We ran MACE-MPA-0 (machine-learned potential) on a sheet of BiSbTe<sub>3</sub> (biaxial strain ε<sub>∥</sub> = -0.75%) and found that its strain-induced change in total energy is 0.777 meV/atom and its average in-plane stress σ<sub>2D</sub> (+ tensile, − compressive) is -0.502 N/m.

When Cs<sub>2</sub>AgYI<sub>6</sub> (P4/mmm) is calculated with PET-OMAD-S (machine-learned potential), the Hill shear modulus is 6.56 GPa, the VRH Young's modulus is 17.15 GPa, the elastic stiffness constant C<sub>11</sub> is 42.49 GPa, the elastic stiffness constant C<sub>12</sub> is 7.98 GPa, the elastic stiffness constant C<sub>13</sub> is 7.39 GPa and the elastic stiffness constant C<sub>33</sub> is 16.51 GPa.

When ordered Hf<sub>0.5</sub>Zr<sub>0.5</sub>O<sub>2</sub> (Pc) (-0.5% equibiaxial strain in (001)) is calculated with PET-OMAD-S+D3(BJ) (machine-learned potential), the strain-induced change in total energy is 0.815 meV/atom and the ⟨σ<sub>∥</sub>⟩ (tension positive) is -2.413 GPa.

We ran DFT-PBE on ZrTiGeSi<sub>3</sub> (C2) and found that its shortest Ti–neighbor distance in the first coordination shell is 2.654 Å and its maximum first-shell Ti–neighbour separation r<sub>max</sub> is 3.344 Å.

We ran DFT-PBEsol on K<sub>2</sub>TaNbO<sub>6</sub> (P4/mmm) and found that its frequency of the lowest Γ-point optical mode (negative values denote imaginary frequencies) is -149.7 cm-1.

When nonacobalt octasulfide (Fm-3m) (uniaxial strain ε = -3% along [001]) is calculated with PET-OMat-S (machine-learned potential), the strain-induced change in total energy is 6.032 meV/atom and the σ (uniaxial, tension positive) is -4.805 GPa.

When ZrTiGe<sub>2</sub>Si<sub>2</sub> (P2) (+0.5% equibiaxial strain in (001)) is calculated with MACE-MPA-0 (machine-learned potential), the V/N is 16.3 Å3/atom.

When In4Te3S (Cmmm) (+1.6% biaxial strain in the (001) plane, other dimensions held) is calculated with PET-MAD-S 1.6 (machine-learned potential), the strain-induced change in total energy is 2.798 meV/atom and the ⟨σ<sub>∥</sub>⟩ (tension positive) is 0.871 GPa.

When CdZrCSe (P3m1) (uniaxial strain ε = -2% along [0001]) is calculated with SevenNet-l3i5 (machine-learned potential), the frequency of the lowest Γ-point optical mode (negative values denote imaginary frequencies) is 69.07 cm-1.

We ran DFT-r2SCAN on SrNbO3 (Pm-3m) and found that its frequency of the lowest Γ-point optical mode (negative values denote imaginary frequencies) is 98.55 cm-1.

When Zr<sub>2</sub>HfO<sub>6</sub> (P-3m1) (10 GPa) is calculated with DFT-r2SCAN, the hole eff. mass (directional harmonic avg.) is 0.703 m_0.

We ran DFT-PBEsol on ZrCoSb (F-43m) (fixed ZrCoBi cell) and found that its total magnetic moment per atom is 0.00 μB/atom.